First-principles data

At the SevenNet-l3i5 (machine-learned potential) level, Sn6CuPd5 in P-3m1 shows a shear modulus (Hill average) of 14.01 GPa, a Young's modulus (Hill average) of 39.97 GPa, an elastic constant C11 of 103.0 GPa, an elastic constant C12 of 96.27 GPa, an elastic constant C13 of 72.51 GPa and an elastic constant C33 of 124.2 GPa.
At the PET-OMAD-S (machine-learned potential) level, ordered Ta0.625Nb0.375C in R3m shows a shear modulus (Hill average) of 146.8 GPa, a Young's modulus (Hill average) of 377.3 GPa, an elastic constant C11 of 480.0 GPa, an elastic constant C12 of 177.9 GPa, an elastic constant C13 of 222.2 GPa and an elastic constant C33 of 430.1 GPa.
According to PET-OMAD-S (machine-learned potential), GaAl3Sb2As2 in Fmm2 has a shear modulus (Hill average) of 32.32 GPa and a Young's modulus (Hill average) of 81.48 GPa.
At the DFT (PBE) level, HfZrO4 in P-4m2 shows a shear modulus (Hill average) of 44.17 GPa, a Young's modulus (Hill average) of 122.0 GPa, an elastic constant C11 of 346.8 GPa, an elastic constant C12 of 219.6 GPa and an elastic constant C13 of 53.80 GPa.
At the SevenNet-0 (machine-learned potential) level, Ni2CoPtSi8 in Cm shows a shear modulus (Hill average) of 14.51 GPa and a Young's modulus (Hill average) of 42.19 GPa.
In experiments on CdTe (F-43m), the shear modulus is 14.2 GPa. In experiments on CdTe (cubic, F-43m), the Young's modulus is 36.52 GPa. According to Stillinger-Weber (force field), hexagonal cadmium telluride has a shear modulus (Hill average) of 19.95 GPa, a Young's modulus (Hill average) of 51.77 GPa, an elastic constant C11 of 70.59 GPa, an elastic constant C12 of 30.36 GPa, an elastic constant C13 of 26.96 GPa and an elastic constant C33 of 74.06 GPa.
According to DFT (PBE), ordered In0.5Ga0.5Sb in Pmc2_1 (remark: doubtful) has a shear modulus (Hill average) of 22.14 GPa, a Young's modulus (Hill average) of 56.13 GPa, a Poisson's ratio (Hill average) of 0.268, a Vickers hardness (empirical estimate) of 3.344 GPa, a longitudinal speed of sound in a polycrystal of 3.608 km/s and a transverse speed of sound in a polycrystal of 2.033 km/s.
At the SevenNet-l3i5 (machine-learned potential) level, NbMoN2 in P3m1 shows a shear modulus (Hill average) of 116.7 GPa, a Young's modulus (Hill average) of 312.4 GPa, an elastic constant C11 of 456.5 GPa, an elastic constant C12 of 257.4 GPa, an elastic constant C13 of 202.0 GPa and an elastic constant C33 of 680.1 GPa.